Computed values

According to r2SCAN+rVV10, a top Al atom (originally bonded to 5 F) carrying 3 CF3COO (the surface has 3 F fewer) on α-AlF₃(01-12) at its fivefold-coordinated site (cell area 1.92 nm²) (remark: a state may be metastable) has an atoms-in-molecules (AIM) Bader charge of Al of 2.64 e, a summed ligand Bader charge of -2.58 e, an outward shift of the Al atom of 1.35 Å, a shortest Al–surface bond length of 1.79 Å and a remaining back-bond count of the Al atom to the surface of 3.